{"formula": "hexagonal LiPd₂Zr", "sg": "P6₃/mmc", "xc": "vdW-DF-cx", "ΔEf [eV/atom]": -0.55}
{"formula": "tetragonal Co₅MoPtTa", "sg": "P4/mmm", "xc": "PBEsol", "polycrystalline transverse sound velocity [km/s]": 3.373, "Debye temperature ΘD from the average sound velocity [K]": 487.6}
{"formula": "hexagonal close-packed Ni", "case": "(101̄0) in-plane biaxial strain of -1%", "xc": "MACE-MPA-0 (machine-learned potential)", "remark": "without LO-TO splitting", "highest optical phonon frequency at Γ [1/cm]": 296}
{"formula": "tetragonal CoCu₂Hf₂IrSc₂", "sg": "P4̄m2", "case": "(100) in-plane biaxial strain of +1.5%", "xc": "PET-OMat-S (machine-learned potential)", "energy relative to the unstrained structure [meV/atom]": 4.650, "average in-plane stress (σxx + σyy)/2 (tensile > 0) [GPa]": 2.903}